First-principles data

CsIr2As2 (I4/mmm) by r²SCAN -> magnetization M 0.0 μB/atom
LuIr3B (Pm-3m) by SCAN -> magnetization M 0.0 μB/atom
Sr2ZnSbO6 (Fm-3m) by r²SCAN -> magnetization M 0.1 μB/atom
Sr3AuSi5 (P-62m) by r²SCAN -> magnetization M 0.0 μB/atom
Ba2AuP (Cmcm) by r²SCAN+rVV10 -> magnetization M 0.0 μB/atom
PbCu2SiTe4 (I-42m) by r²SCAN -> magnetization M 0.0 μB/atom
KMgAlAs2 (Cccm) by HSE06 -> magnetization M 0.0 μB/atom
Zn4(NH2)4ClF3 (Cm) by r²SCAN -> magnetization M 0.0 μB/atom
ordered Mg0.5Cd0.5S (R3m) by HSE06+D3 -> magnetization M 0.0 μB/atom
MoRuB4 (P-6m2) by r²SCAN -> magnetization M 0.0 μB/atom
ordered InSb0.75As0.25 (P-43m) by r²SCAN+rVV10 -> magnetization M 0.0 μB/atom
Y2AuH4 (I4/mmm) by r²SCAN -> magnetization M 0.0 μB/atom